Ti-Ni-Al compound Ti2NiAl3 (P63/mmc, no. 194), (10-10) facet, 4.4 Å film
functional: DFT-r2SCAN
remark: doubtful
surface energy per unit area: 1.83 J m-2

titanium vanadium silicide (Ti2VSi2) (P4/mbm, no. 127), (100) facet, 9.6 Å film
functional: DFT-PBEsol
surface energy per unit area: 2.85 J m-2

vanadium molybdenum carbide (VMoC) (P3m1, no. 156), (11-20) facet, 7.4 Å film
functional: DFT-r2SCAN
surface energy per unit area: 3.50 J m-2

Sn3Ge4C (P3m1), (11-20) surface, 8.1 Å film
functional: DFT-r2SCAN
surface energy per unit area: 0.65 J m-2

PdNi3GeSi (11-20) (P3m1, no. 156), 5.9 Å film
functional: PET-OMat-S (machine-learned potential)
surface energy per unit area: 1.44 J m-2

yttrium silver sulfide (YAgS2) (P3m1, no. 156), (11-20) facet, 6.0 Å film
functional: vdW-DF3-opt1
remark: doubtful: it includes the strain energy of another functional's geometry
surface energy per unit area: 0.80 J m-2

Sc2AsS (11-20) (R-3m, no. 166), 5.6 Å film
functional: CHGNet 0.3.0 (machine-learned potential)
surface energy per unit area: 0.63 J m-2

vanadium carbide (V3C2) (Cmcm, no. 63), (010) facet, 13.9 Å film
functional: PET-OMat-S (machine-learned potential)
surface energy per unit area: 3.50 J m-2

Ag-Cu-Au-Sn compound AgCuAu2Sn2 (Cmme, no. 67), (110) facet, 5.3 Å film
functional: r2SCAN+SOC
remark: doubtful: it includes the strain energy of another functional's geometry
surface energy per unit area: 0.63 J m-2

LiSbS (010) (P21/m, no. 11), 6.5 Å film
functional: DFT-PBEsol
remark: doubtful: the cells may differ in a second way, such as a distortion that only some of them made, so their differences needn't come from the stated change
surface energy per unit area: 0.53 J m-2

W-Ni compound WNi3 (P63/mmc, no. 194), (0001) facet, 4.2 Å film
functional: MEAM (force field)
surface energy per unit area: 1.76 J m-2

uranium cobalt phosphide (UCoP2) (P4/nmm, no. 129), (100) facet, 7.3 Å film
functional: DFT (LDA)
remark: doubtful: it includes the strain energy of another functional's geometry
surface energy per unit area: 1.86 J m-2

Pt-Pd-Zn compound Pt2Pd3Zn2 (C2/m, no. 12), (100) facet, 8.7 Å film
functional: DFT-r2SCAN
surface energy per unit area: 1.80 J m-2

Pt-Zn-In compound PtZnIn (F-43m, no. 216), (110) facet, 6.5 Å film
functional: DFT-PBEsol
surface energy per unit area: 1.05 J m-2

ruthenium zinc oxide (RuZnO4) (P2/c, no. 13), (001) facet, 7.5 Å film
functional: DFT-r2SCAN
surface energy per unit area: 1.05 J m-2

NbW2Mo8 (C2/m), (100) surface, 5.6 Å film
functional: DFT-PBEsol
surface energy per unit area: 3.89 J m-2